{"compound": "C1 N2 O1 Sc4", "space_group": "I4/mmm", "method": "r²SCAN", "N-site Vzz [×10²¹ V/m²]": 0.19, "electric field gradient asymmetry η at the nitrogen nucleus": 0.00, "absolute value of eQV_zz/h at the nitrogen nucleus [MHz]": 0.093, "maximum nitrogen nuclear quadrupole resonance (NQR) frequency [MHz]": 0.070}